Simulation summary

1. YbReN3 (space group C2/c): r2SCAN meta-GGA r2SCAN E_g w/o SOC 0.11 eV
2. LiGdPdSn (space group F-43m): r2SCAN meta-GGA mean Bader atomic volume of lithium 3.6 Å³, mean Bader atomic volume of gadolinium 18.5 Å³, mean Bader atomic volume of palladium 24.6 Å³, mean Bader atomic volume of tin 30.2 Å³
3. Rb7ZrP4 (space group Pmn2_1): r2SCAN+rVV10 Zr 4d partial density of states at the Fermi level per eV per Zr atom 0.043, P 3p partial density of states at the Fermi level per eV per P atom 2.16
4. Ba5AlMo2O11 (space group Pnma): r2SCAN+U shortest Al–O bond length 1.74 angstrom, shortest Mo–O bond length 1.84 angstrom, shortest Ba–O bond length 2.51 angstrom